First-principles data

| Crystal | Space group | Functional | Density of states within about 0.2 eV of the Fermi level [states/eV per atom] |
|---|---|---|---|
| La4Ag2InGa | R-3m, no. 166 | r²SCAN | 0.894 |